Calculated properties

In2Ge2O5 (P-3m1)
functional: LDA
calculated minimum direct energy gap: 0.389 eV

C6H18B3Cl6N3Si3 (R3c)
functional: rVV10
calculated minimum direct energy gap: 5.006 eV

C3H3BrN2O3 (P21/m), +1% biaxial strain in the (100) plane, other dimensions held
functional: r2SCAN+rVV10
calculated minimum direct energy gap: 3.440 eV

CsVCl6 (R-3m)
functional: GW (G0W0 from r2SCAN)
calculated minimum direct energy gap: 2.990 eV